Calculated properties

AlSb (F-43m), Si on Al's site, charge +1, no free-carrier scattering, 1e20 defects/cm³ / HSE06 (partly with r2SCAN force constants) + T-matrix and Boltzmann transport (remark: the same calculation in r2SCAN missed its lab check on dopants that give free carriers; the defect's scattering is probably a little low) / mean phonon-defect scattering rate from the force-constant change alone (0.5 THz): 0.0043 ns⁻¹ / mean phonon-defect scattering rate from the force-constant change alone (1 THz): 0.097 ns⁻¹ / mean phonon-defect scattering rate from the force-constant change alone (1.5 THz): 1.5 ns⁻¹ / mean phonon-defect scattering rate from the force-constant change alone (2 THz): 11 ns⁻¹ / mean phonon-defect scattering rate from the force-constant change alone (3 THz): 18 ns⁻¹
amorphous InGaZnO4 of low density (5.24 g/cm³), Zn atom (neighbours O at 1.89, 1.92 and 1.92 Å; H at 1.68 Å; nearest metal Ga at 2.82 Å; 1.68 Å from the defect) at an O vacancy holding two H (charge +1; as two H on metals; the missing O was bonded to 2 In and 2 Zn; nearest metals In at 2.0 Å, In at 2.2 Å, Zn at 2.2 Å, Zn at 2.3 Å and Ga at 3.4 Å) / HSE06 on r2SCAN geometries (remark: a learned potential made the glass; this form is never the stable one in HSE06) / net s spin on the atom (in its PAW sphere): -0.010 electrons / net p spin on the atom (in its PAW sphere): 0.020 electrons / net d spin on the atom (in its PAW sphere): 0.074 electrons
Ta monomer on bare GaAs(110), surface reaction allowed / GGA-PBEsol (remark: the same calculation in r2SCAN+rVV10 missed its lab check; it reacts with the surface, and a lower structure may well be missing) / binding energy against the free atom (positive if bound): 6.01 eV
Al0.25Ga0.75N(0001) with an overlayer of Al2O3, Ga atom (bonded to 1 O at 1.84 Å and 3 N at 1.93 to 1.95 Å; 1.1 Å into the Al0.25Ga0.75N from the interface at the Ga face (0001) of Al0.25Ga0.75N) in a stack / HSE06 (remark: one small model of the interface; the glass has partly ordered) / intrinsic-atomic-orbital (IAO) charge of Ga (ground state): 0.91 e
substitutional Ge at a lattice site 0.7 Å below the stepped Mo(321) surface / rev-vdW-DF2 (remark: this method missed its lab check on pure metals) / substitution energy (Ge taken from solid Ge, Mo returned to solid Mo): -1.42 eV / segregation energy (from the like site 4.0 Å deep, negative if this site is favored): -1.55 eV
2H-MoSe2 (P63/mmc) with Nb on 3.12% of the Mo sites (5.0×10²⁰ cm⁻³), bulk layered crystal, periodic array of neutral dopants, at the undoped r2SCAN+rVV10 lattice / r2SCAN+rVV10 (remark: not checked against measurements; rough, as the carriers share unlike valleys) / mean linear lattice strain if the cell were freed: -0.029 % / lattice strain along c if the cell were freed: -0.600 % / lattice strain perpendicular to c if the cell were freed: 0.257 % / linear lattice strain per dopant density: -0.57 Å³ / calculated change in the band gap from the dopants' lattice strain alone: -0.034 eV
nickel monosilicide (Pnma), Mo_Ni / r2SCAN + defect scattering theory (remark: not checked against measurements) / residual resistivity in the dilute limit (averaged over directions): 23.7 μΩ cm per at.% / residual resistivity in the dilute limit (along a): 17.8 μΩ cm per at.% / residual resistivity in the dilute limit (along b): 26.5 μΩ cm per at.% / residual resistivity in the dilute limit (along c): 26.8 μΩ cm per at.%
a regular Si-O bond near the interface of SiO2 on Si0.75Ge0.25(001) strained to Si, 0.6 Å into the Si0.75Ge0.25 from interface 1, total charge 0, reaction: Si-O + H2 → Si-H + H-O / r²SCAN (remark: one path at one site in one model; not checked against measurements) / energy of the transition state relative to the neutral site alone and H2 in the gas: 2.57 eV / energy of the final state relative to the neutral site alone and H2 in the gas: 1.97 eV
amorphous In-Ga oxide (In:Ga = 1:1), In atom (bonded to 5 O at 2.05 to 2.29 Å), defect-free, quenched sample 2 / HSE06 on r2SCAN geometries (remark: such values missed their lab check, which had only other elements; a learned potential made the glass; the sign means little, as η is near 1) / quadrupole coupling C_Q of ¹¹⁵In: -270 MHz
α-cristobalite SiO2(101) with 4.9 single silanols per nm², reaction O-H* + Mn(EtCp)2 → O-Mn(EtCp)* + EtCpH (first ligand exchange), 1.63 nm² cell / r2SCAN+rVV10 / H-C distance at the transition state (a bond that the reaction forms): 1.40 Å / Mn-O distance at the transition state (a bond that the reaction forms): 2.12 Å / O-H distance at the transition state (a bond that the reaction breaks): 1.26 Å / Mn-C distance at the transition state (a bond that the reaction breaks, shortest of 5): 2.31 Å / Mn-C distance at the transition state (a bond that the reaction breaks, longest of 5): 2.95 Å / lower bound on the transition state's imaginary frequency: 1113 cm-1
hydroxylated α-Al2O3(0001), with 15.3 bridging OH per nm², reaction O-H* + Si(nPr)Cl3 → O-Si(nPr)Cl2* + HCl (first ligand exchange), 1.37 nm² cell / r2SCAN+rVV10 (remark: this method missed its lab check on barriers) / activation barrier (from the adsorbed state): 1.19 eV / transition-state energy (relative to the separated reactants): 0.50 eV / reverse barrier (from an intermediate): 1.31 eV / overall barrier (largest rise from any state to a later one, desorption included): 1.19 eV
elemental silicon-I, Tc_i, charge 0, spin 1/2, about D2d symmetry, nucleus: Si with 4 Si at 2.33 to 2.39 Å and 1 Tc at 2.45 Å, 2.45 Å from the atom with the most spin, mean of 4 alike / DD-PBE0 on HSE06 geometries (remark: sensitive to the k-mesh; the isotropic part lacks core polarization) / isotropic ²⁹Si hyperfine coupling a: -4.58 MHz / axial ²⁹Si hyperfine coupling b (A∥ = a + 2b): -8.79 MHz